{"formula": "pentatungsten trisilicide (W5Si3)", "sg": "I4/mcm", "case": "grain-boundary-free, perfectly rough surfaces (p = 0), orientationally averaged", "xc": "PBEsol + a Boltzmann size-effect model", "remark": "not checked against measurements; its bulk resistivity comes from a calculation that missed its lab check", "square-wire resistivity at 295 K (5 nm wide) [μΩ cm]": 79.4, "square-wire resistivity at 295 K (10 nm wide) [μΩ cm]": 63.9, "square-wire resistivity at 295 K (20 nm wide) [μΩ cm]": 56.5, "square-wire resistivity at 295 K (50 nm wide) [μΩ cm]": 52.3}
{"formula": "ScRu3C", "sg": "Pm-3m", "case": "single-crystalline, (110) top surface, I ∥ [001], specularity parameter p = 0 at all surfaces", "xc": "r²SCAN + a Boltzmann size-effect model", "remark": "not checked against measurements; its bulk resistivity comes from a calculation that missed its lab check", "square-wire resistivity at 295 K (5 nm wide) [μΩ cm]": 47.0, "square-wire resistivity at 295 K (10 nm wide) [μΩ cm]": 29.6, "square-wire resistivity at 295 K (20 nm wide) [μΩ cm]": 20.9}
{"formula": "Ta2AlC MAX phase", "case": "single-crystalline, (0001) top surface, I ∥ [11-20], specularity parameter p = 0 at all surfaces", "xc": "r²SCAN + a Boltzmann size-effect model", "remark": "not checked against measurements; its bulk resistivity comes from a calculation that missed its lab check", "square-wire resistivity at 295 K (5 nm wide) [μΩ cm]": 22.8, "square-wire resistivity at 295 K (10 nm wide) [μΩ cm]": 16.4, "square-wire resistivity at 295 K (20 nm wide) [μΩ cm]": 13.0}
{"formula": "2H Cu3Al martensite", "case": "top surface (101), transport along [010], monocrystalline, completely diffuse boundary scattering, cell chosen with a < b", "xc": "r²SCAN + a Boltzmann size-effect model", "remark": "not checked against measurements; its bulk resistivity comes from a calculation that missed its lab check", "square-wire resistivity at 295 K (5 nm wide) [μΩ cm]": 21.2, "square-wire resistivity at 295 K (10 nm wide) [μΩ cm]": 13.5, "square-wire resistivity at 295 K (20 nm wide) [μΩ cm]": 9.41}
{"formula": "Nb2B3", "sg": "Cmcm", "case": "(100) top surface, current along [001], single crystal with fully diffuse surfaces", "xc": "r²SCAN + a Boltzmann size-effect model", "remark": "not checked against measurements; its bulk resistivity comes from a calculation that missed its lab check", "square-wire resistivity at 295 K (5 nm wide) [μΩ cm]": 23.7, "square-wire resistivity at 295 K (10 nm wide) [μΩ cm]": 16.1, "square-wire resistivity at 295 K (20 nm wide) [μΩ cm]": 12.3}
{"formula": "beta′-AgZn", "case": "grain-boundary-free, perfectly rough surfaces (p = 0), orientationally averaged", "xc": "PBEsol + a Boltzmann size-effect model", "remark": "not checked against measurements; its bulk resistivity comes from a calculation that missed its lab check", "square-wire resistivity at 295 K (5 nm wide) [μΩ cm]": 20.9, "square-wire resistivity at 295 K (10 nm wide) [μΩ cm]": 13.0, "square-wire resistivity at 295 K (20 nm wide) [μΩ cm]": 8.99, "square-wire resistivity at 295 K (50 nm wide) [μΩ cm]": 6.62}
{"formula": "CrB-type tantalum monoboride", "case": "single-crystalline, (111) top surface, I ∥ [10-1], specularity parameter p = 0 at all surfaces", "xc": "r²SCAN + a Boltzmann size-effect model", "remark": "not checked against measurements; its bulk resistivity comes from a calculation that missed its lab check", "square-wire resistivity at 295 K (5 nm wide) [μΩ cm]": 40.1, "square-wire resistivity at 295 K (10 nm wide) [μΩ cm]": 25.1, "square-wire resistivity at 295 K (20 nm wide) [μΩ cm]": 17.3}
{"formula": "L12 ZrIr3", "sg": "Pm-3m", "case": "averaged over orientations, single crystal with fully diffuse surfaces", "xc": "r²SCAN + a Boltzmann size-effect model", "remark": "not checked against measurements; its bulk resistivity comes from a calculation that missed its lab check", "square-wire resistivity at 295 K (5 nm wide) [μΩ cm]": 26.2, "square-wire resistivity at 295 K (10 nm wide) [μΩ cm]": 17.8, "square-wire resistivity at 295 K (20 nm wide) [μΩ cm]": 13.4, "square-wire resistivity at 295 K (50 nm wide) [μΩ cm]": 10.8}
{"formula": "ZrGa2-type Al2Ti", "case": "orientation-averaged, single crystal, fully diffuse surfaces, a < b", "xc": "RPBE + a Boltzmann size-effect model", "remark": "not checked against measurements; its bulk resistivity comes from a calculation that missed its lab check", "square-wire resistivity at 295 K (5 nm wide) [μΩ cm]": 60.5, "square-wire resistivity at 295 K (10 nm wide) [μΩ cm]": 40.2, "square-wire resistivity at 295 K (20 nm wide) [μΩ cm]": 29.9, "square-wire resistivity at 295 K (50 nm wide) [μΩ cm]": 24.0}
{"formula": "Ni3Sb", "sg": "Pmmn", "case": "(010) top surface, current in that plane and perpendicular to [100], single crystal with fully diffuse surfaces, with the a axis shorter than b", "xc": "r²SCAN + a Boltzmann size-effect model", "remark": "not checked against measurements; its bulk resistivity comes from a calculation that missed its lab check", "square-wire resistivity at 295 K (5 nm wide) [μΩ cm]": 29.4, "square-wire resistivity at 295 K (10 nm wide) [μΩ cm]": 20.1, "square-wire resistivity at 295 K (20 nm wide) [μΩ cm]": 15.6}
{"formula": "fluorite-type platinum dialuminide", "case": "grain-boundary-free, perfectly rough surfaces (p = 0), orientationally averaged", "xc": "PBEsol + a Boltzmann size-effect model", "remark": "not checked against measurements; its bulk resistivity comes from a calculation that missed its lab check", "square-wire resistivity at 295 K (5 nm wide) [μΩ cm]": 22.5, "square-wire resistivity at 295 K (10 nm wide) [μΩ cm]": 14.5, "square-wire resistivity at 295 K (20 nm wide) [μΩ cm]": 10.5, "square-wire resistivity at 295 K (50 nm wide) [μΩ cm]": 8.04}
{"formula": "YNi2Si2", "sg": "I4/mmm", "case": "(101)-oriented single crystal, current in the (101) plane at 90° to [010], completely diffuse boundary scattering at the surfaces", "xc": "r²SCAN + a Boltzmann size-effect model", "remark": "not checked against measurements; its bulk resistivity comes from a calculation that missed its lab check", "square-wire resistivity at 295 K (5 nm wide) [μΩ cm]": 28.8, "square-wire resistivity at 295 K (10 nm wide) [μΩ cm]": 20.8, "square-wire resistivity at 295 K (20 nm wide) [μΩ cm]": 16.8}
{"formula": "Mo3B2", "sg": "P4/mbm", "case": "averaged over orientations, single crystal with fully diffuse surfaces", "xc": "RPBE + a Boltzmann size-effect model", "remark": "not checked against measurements; its bulk resistivity comes from a calculation that missed its lab check", "square-wire resistivity at 295 K (5 nm wide) [μΩ cm]": 42.3, "square-wire resistivity at 295 K (10 nm wide) [μΩ cm]": 32.8, "square-wire resistivity at 295 K (20 nm wide) [μΩ cm]": 28.2, "square-wire resistivity at 295 K (50 nm wide) [μΩ cm]": 25.6}
{"formula": "AlB2", "sg": "P6/mmm", "case": "(10-10) top surface, current along [-12-10], single crystal with fully diffuse surfaces", "xc": "r²SCAN + a Boltzmann size-effect model", "remark": "not checked against measurements; its bulk resistivity comes from a calculation that missed its lab check", "square-wire resistivity at 295 K (5 nm wide) [μΩ cm]": 30.8, "square-wire resistivity at 295 K (10 nm wide) [μΩ cm]": 17.5, "square-wire resistivity at 295 K (20 nm wide) [μΩ cm]": 10.7}
{"formula": "FeB-type HfSi", "sg": "Pnma", "case": "averaged over orientations, single crystal with fully diffuse surfaces", "xc": "r²SCAN+SOC + a Boltzmann size-effect model", "remark": "not checked against measurements; its bulk resistivity comes from a calculation that missed its lab check", "square-wire resistivity at 295 K (5 nm wide) [μΩ cm]": 104, "square-wire resistivity at 295 K (10 nm wide) [μΩ cm]": 64.6, "square-wire resistivity at 295 K (20 nm wide) [μΩ cm]": 44.2, "square-wire resistivity at 295 K (50 nm wide) [μΩ cm]": 32.0}
{"formula": "CaCu2Si2", "sg": "I4/mmm", "case": "grain-boundary-free, perfectly rough surfaces (p = 0), orientationally averaged", "xc": "RPBE + a Boltzmann size-effect model", "remark": "not checked against measurements; its bulk resistivity comes from a calculation that missed its lab check", "square-wire resistivity at 295 K (5 nm wide) [μΩ cm]": 34.7, "square-wire resistivity at 295 K (10 nm wide) [μΩ cm]": 21.9, "square-wire resistivity at 295 K (20 nm wide) [μΩ cm]": 15.4, "square-wire resistivity at 295 K (50 nm wide) [μΩ cm]": 11.6}
{"formula": "YNi4B", "sg": "P6/mmm", "case": "single-crystalline, (0001) top surface, I ∥ [11-20], specularity parameter p = 0 at all surfaces", "xc": "r²SCAN + a Boltzmann size-effect model", "remark": "not checked against measurements; its bulk resistivity comes from a calculation that missed its lab check", "square-wire resistivity at 295 K (5 nm wide) [μΩ cm]": 67.8, "square-wire resistivity at 295 K (10 nm wide) [μΩ cm]": 48.6, "square-wire resistivity at 295 K (20 nm wide) [μΩ cm]": 38.5}
{"formula": "lutetium monosilicide (LuSi)", "sg": "Cmcm", "case": "single-crystalline, (111) top surface, I ∥ [1-10], specularity parameter p = 0 at all surfaces", "xc": "r²SCAN + a Boltzmann size-effect model", "remark": "not checked against measurements; its bulk resistivity comes from a calculation that missed its lab check", "square-wire resistivity at 295 K (5 nm wide) [μΩ cm]": 122, "square-wire resistivity at 295 K (10 nm wide) [μΩ cm]": 76.9, "square-wire resistivity at 295 K (20 nm wide) [μΩ cm]": 54.3}
{"formula": "CrB-type ZrAl", "case": "(110)-oriented single crystal, current in the (110) plane at 90° to [001], completely diffuse boundary scattering at the surfaces", "xc": "r²SCAN + a Boltzmann size-effect model", "remark": "not checked against measurements; its bulk resistivity comes from a calculation that missed its lab check", "square-wire resistivity at 295 K (5 nm wide) [μΩ cm]": 94.1, "square-wire resistivity at 295 K (10 nm wide) [μΩ cm]": 69.3, "square-wire resistivity at 295 K (20 nm wide) [μΩ cm]": 57.4}
{"formula": "tetragonal tin monophosphide", "case": "grain-boundary-free, perfectly rough surfaces (p = 0), orientationally averaged", "xc": "PBEsol + a Boltzmann size-effect model", "remark": "not checked against measurements; its bulk resistivity comes from a calculation that missed its lab check", "square-wire resistivity at 295 K (5 nm wide) [μΩ cm]": 58.3, "square-wire resistivity at 295 K (10 nm wide) [μΩ cm]": 35.5, "square-wire resistivity at 295 K (20 nm wide) [μΩ cm]": 23.9, "square-wire resistivity at 295 K (50 nm wide) [μΩ cm]": 17.0}
{"formula": "RhZn", "sg": "Pm-3m", "case": "single-crystalline, (001) top surface, I ∥ [100], specularity parameter p = 0 at all surfaces", "xc": "r²SCAN + a Boltzmann size-effect model", "remark": "not checked against measurements; its bulk resistivity comes from a calculation that missed its lab check", "square-wire resistivity at 295 K (5 nm wide) [μΩ cm]": 21.0, "square-wire resistivity at 295 K (10 nm wide) [μΩ cm]": 12.9, "square-wire resistivity at 295 K (20 nm wide) [μΩ cm]": 8.70}
{"formula": "epsilon-NiIn", "sg": "P6/mmm", "case": "(0001)-oriented single crystal, current in the (0001) plane at 90° to [11-20], completely diffuse boundary scattering at the surfaces", "xc": "r²SCAN + a Boltzmann size-effect model", "remark": "not checked against measurements; its bulk resistivity comes from a calculation that missed its lab check", "square-wire resistivity at 295 K (5 nm wide) [μΩ cm]": 108, "square-wire resistivity at 295 K (10 nm wide) [μΩ cm]": 67.0, "square-wire resistivity at 295 K (20 nm wide) [μΩ cm]": 45.5}
{"formula": "Li2PdGa", "sg": "F-43m", "case": "single-crystalline, (110) top surface, I ∥ [1-10], specularity parameter p = 0 at all surfaces", "xc": "r²SCAN + a Boltzmann size-effect model", "remark": "not checked against measurements; its bulk resistivity comes from a calculation that missed its lab check", "square-wire resistivity at 295 K (5 nm wide) [μΩ cm]": 24.9, "square-wire resistivity at 295 K (10 nm wide) [μΩ cm]": 16.5, "square-wire resistivity at 295 K (20 nm wide) [μΩ cm]": 12.4}
{"formula": "TaPd2", "sg": "Immm", "case": "single-crystalline, (100) top surface, I ∥ [010], specularity parameter p = 0 at all surfaces", "xc": "r²SCAN + a Boltzmann size-effect model", "remark": "not checked against measurements; its bulk resistivity comes from a calculation that missed its lab check", "square-wire resistivity at 295 K (5 nm wide) [μΩ cm]": 29.3, "square-wire resistivity at 295 K (10 nm wide) [μΩ cm]": 20.7, "square-wire resistivity at 295 K (20 nm wide) [μΩ cm]": 16.4}